Simulation summary

BaPd2As2 (I4/mmm), cell and coordinates from the r²SCAN meta-GGA | HSE06 + Boltzmann transport with a constant mean free path (remark: the same calculation in r2SCAN missed its lab check; a component's sign depends on the scattering that is assumed; so anisotropic that a polycrystal's value can lie far from the mean) | weak-field ordinary Hall coefficient at 295 K with the magnetic field along the a axis 0.823 ×10⁻¹⁰ m³/C | low-field ordinary Hall coefficient RH at 295 K for B ∥ c 1.39 ×10⁻¹⁰ m³/C | directional mean of the ordinary Hall coefficient for ωcτ ≪ 1 at 295 K (RH < 0 for electrons) 1.01 ×10⁻¹⁰ m³/C
Zr5Pb3 (P63/mcm), r2SCAN structure | r2SCAN + SOC + Boltzmann transport with a constant mean free path (remark: the same calculation in r2SCAN missed its lab check; a component's sign depends on the scattering that is assumed) | weak-field ordinary Hall coefficient at 295 K with the magnetic field along the a axis -2.90 ×10⁻¹⁰ m³/C | low-field ordinary Hall coefficient RH at 295 K for B ∥ c 7.62 ×10⁻¹⁰ m³/C | directional mean of the ordinary Hall coefficient for ωcτ ≪ 1 at 295 K (RH < 0 for electrons) 0.609 ×10⁻¹⁰ m³/C
Sn4As3 (R-3m), cell and coordinates from the r²SCAN meta-GGA | r2SCAN + SOC + Boltzmann transport with a constant relaxation time (remark: the same calculation in r2SCAN missed its lab check on Hall coefficients for a constant mean free path; without dispersion, so weakly bound layers or chains may lie too far apart; the mean Hall coefficient's sign depends on the scattering that is assumed) | weak-field ordinary Hall coefficient at 295 K with the magnetic field along the a axis -1.95 ×10⁻¹⁰ m³/C | low-field ordinary Hall coefficient RH at 295 K for B ∥ c -3.32 ×10⁻¹⁰ m³/C | directional mean of the ordinary Hall coefficient for ωcτ ≪ 1 at 295 K (RH < 0 for electrons) -2.40 ×10⁻¹⁰ m³/C
rocksalt ScSe, cell and coordinates from the r²SCAN meta-GGA | r2SCAN + SOC + Boltzmann transport with a constant relaxation time (remark: the same calculation in r2SCAN missed its lab check on Hall coefficients for a constant mean free path; the lattice has imaginary phonons at 295 K in one or more functionals) | ordinary Hall coefficient R0 in the weak-field limit at 295 K (negative for electron-like carriers) -2.00 ×10⁻¹⁰ m³/C
BaIr2P2 (I4/mmm), r2SCAN structure | LAK + Boltzmann transport with a constant relaxation time (remark: the same calculation in r2SCAN missed its lab check on Hall coefficients for a constant mean free path; a component's sign depends on the scattering that is assumed) | weak-field ordinary Hall coefficient at 295 K with the magnetic field along the a axis 0.390 ×10⁻¹⁰ m³/C | low-field ordinary Hall coefficient RH at 295 K for B ∥ c -1.23 ×10⁻¹⁰ m³/C | directional mean of the ordinary Hall coefficient for ωcτ ≪ 1 at 295 K (RH < 0 for electrons) -0.149 ×10⁻¹⁰ m³/C
LaPdCd (P-62m), cell and coordinates from the r²SCAN meta-GGA | r2SCAN + SOC + Boltzmann transport with a constant mean free path (remark: the same calculation in r2SCAN missed its lab check) | weak-field ordinary Hall coefficient at 295 K with the magnetic field along the a axis -1.26 ×10⁻¹⁰ m³/C | low-field ordinary Hall coefficient RH at 295 K for B ∥ c -0.002 ×10⁻¹⁰ m³/C | directional mean of the ordinary Hall coefficient for ωcτ ≪ 1 at 295 K (RH < 0 for electrons) -0.839 ×10⁻¹⁰ m³/C
B2 PdBe (Pm-3m), r2SCAN structure | PBEsol + Boltzmann transport with a constant mean free path (remark: the same calculation in r2SCAN missed its lab check; the lattice has imaginary phonons at 295 K in one or more functionals; the mean Hall coefficient's sign depends on the scattering that is assumed) | ordinary Hall coefficient R0 in the weak-field limit at 295 K (negative for electron-like carriers) -0.767 ×10⁻¹⁰ m³/C
Sr (Im-3m) | r2SCAN + Boltzmann transport with electron-phonon scattering (remark: this method missed its lab check on Hall coefficients for a constant mean free path) | ordinary Hall coefficient R0 in the weak-field limit at 295 K (negative for electron-like carriers) 18.0 ×10⁻¹⁰ m³/C | lattice-scattering-limited Hall mobility at 295 K 82 cm2/V·s
Ir2Si (Pnma), r²SCAN geometry, b < a < c setting | r2SCAN + Boltzmann transport with a constant mean free path (remark: this method missed its lab check; a component's sign depends on the scattering that is assumed; the bands' parts of the mean Hall coefficient nearly cancel, so unequal scattering could change even its sign) | weak-field ordinary Hall coefficient at 295 K with the magnetic field along the a axis 1.99 ×10⁻¹⁰ m³/C | normal Hall coefficient at 295 K (low field along b, negative for n-type conduction) -0.069 ×10⁻¹⁰ m³/C | low-field ordinary Hall coefficient RH at 295 K for B ∥ c -1.09 ×10⁻¹⁰ m³/C | directional mean of the ordinary Hall coefficient for ωcτ ≪ 1 at 295 K (RH < 0 for electrons) 0.278 ×10⁻¹⁰ m³/C
D022 TaNi3 (I4/mmm) | RPBE + Boltzmann transport with electron-phonon scattering (remark: the same calculation in r2SCAN missed its lab check on Hall coefficients for a constant mean free path) | weak-field ordinary Hall coefficient at 295 K with the magnetic field along the a axis 1.95 ×10⁻¹⁰ m³/C | low-field ordinary Hall coefficient RH at 295 K for B ∥ c 1.42 ×10⁻¹⁰ m³/C | directional mean of the ordinary Hall coefficient for ωcτ ≪ 1 at 295 K (RH < 0 for electrons) 1.77 ×10⁻¹⁰ m³/C | 295 K Hall mobility calculated from directional means (phonon scattering only) 17 cm2/V·s
ScCu4Sn (F-43m), cell and coordinates from the r²SCAN meta-GGA | r2SCAN + SOC + Boltzmann transport with a constant mean free path (remark: the same calculation in r2SCAN missed its lab check; the lattice has imaginary phonons at 295 K in one or more functionals) | ordinary Hall coefficient R0 in the weak-field limit at 295 K (negative for electron-like carriers) -2.30 ×10⁻¹⁰ m³/C
BaPt2Cd4 (P4_2/mnm), cell and coordinates from the r²SCAN meta-GGA | HSE06 + Boltzmann transport with a constant mean free path (remark: the same calculation in r2SCAN missed its lab check) | weak-field ordinary Hall coefficient at 295 K with the magnetic field along the a axis 0.816 ×10⁻¹⁰ m³/C | low-field ordinary Hall coefficient RH at 295 K for B ∥ c 0.205 ×10⁻¹⁰ m³/C | directional mean of the ordinary Hall coefficient for ωcτ ≪ 1 at 295 K (RH < 0 for electrons) 0.612 ×10⁻¹⁰ m³/C